Compound & Space group & Case & Functional & Calculated E_g [eV] \\
\hline
TiIn3 & I4/mmm & (100) surface, 4.2 Å film & HSE06 & 0.00 \\
(100)-oriented Ge₁₁C surface & No. 5 & slab thickness = 8.1 Å & WC & 0.00 \\
(100)-oriented Y₃BiTe₂ surface & No. 12 & slab thickness = 12.3 Å & PBEsol & 0.00 \\
La₄YAu₅ & No. 123 & - & r2SCAN & 0.00 \\
(101)-oriented K₃OBr surface & No. 127 & slab thickness = 10.6 Å & HISS & 1.89 \\
In4TeS & C2/m & - & HSE06 & 0.00 \\
LaAg8Te6 & R-3 & (10-11) surface, 12.6 Å film & HSE06 & 0.00 \\
Ag₂Ga₂TeSe₃ & No. 42 & - & evGW@r²SCAN & 0.61 \\